Computed values

| compound | case | theory | remark | E_ads for reactive adsorption from the gas phase (negative if exothermic) [eV] |
|---|---|---|---|---|
| 3-hexyne adsorbed on Si(100)-(2×1), with one H on each dimer atom | coverage 0.85 per nm², reacted: 2 of its C on 1 Si, inserted into a surface bond, and in the surface 1 Si-Si bond opened | RPBE-D3//r²SCAN+rVV10 | not checked against measurements; other products may be lower | -1.65 |